Simulation summary

Within DFT (PBEsol), Gd on Mg's site in MgO (space group Fm-3m) (charge +1) is found to have a distance from Gd to O (the 6 nearest O) of 2.20 Å and a stretching force constant between Gd and O (the 6 nearest O) of 7.0 eV/Å².